DFT results

Task: estimate the PBEsol result for chalcopyrite CuInS2 (110) (d_slab = 5.8 Å).
Answer: conduction band minimum below the vacuum level 4.34 eV
Measurements on CuInS2 (chalcopyrite, I-42d) find an electron affinity of 4.04 eV.

Q: What does PBE give for a two-dimensional (2D) nanosheet of As2Se3?
A: The conduction band minimum below the vacuum level is 4.51 eV.